According to r²SCAN, Ag2Mg3As3O12 (C2/c, No. 15) has a volume per atom of 12.4 Å3/atom.
According to r2SCAN+rVV10, SnInRbAs2 (C2/m, No. 12) has a volume per atom of 29.8 Å3/atom.